Calculated properties

the reaction (CH3)3CNH2* → CH3C(CH2)(CH3)NH2* + H* on Ru(0001) precovered with 1.9 (Cp) per nm², 1.59 nm² cell / rev-vdW-DF2 / C-H separation at the saddle point for the dissociating bond: 1.53 Å / abs(ν_imag) at the TS, rigid slab: 990 cm⁻¹ / Q_ads^TS (Bader, net): -0.11 e / ZPE difference between transition state and initial state: -0.15 eV
reaction IrCp(CO)2* + O* → Ir(cyclo[CCHCHCHCH])(CO)2* + OH* on Ir(111) precovered with 7.4 O per nm², 1.61 nm² cell / rev-vdW-DF2 / C-H separation at the saddle point for the dissociating bond: 1.27 Å / H-O separation at the saddle point for the nascent bond: 1.27 Å / abs(ν_imag) at the TS, rigid slab: 854 cm⁻¹ / Q_ads^TS (Bader, net): -0.36 e / ZPE difference between transition state and initial state: -0.14 eV
reaction Rh(acac)(cod)* → Rh(cyclo[CH2CH2CHCHCH2CHCHCH])(acac)* + H* on Rh(211) precovered with 1.1 acac per nm², 1.78 nm² cell, acac: acetylacetonate, cod: 1,5-cyclooctadiene / rev-vdW-DF2 / C-H separation at the saddle point for the dissociating bond: 1.45 Å / abs(ν_imag) at the TS, rigid slab: 793 cm⁻¹ / Q_ads^TS (Bader, net): -0.35 e / ZPE difference between transition state and initial state: -0.13 eV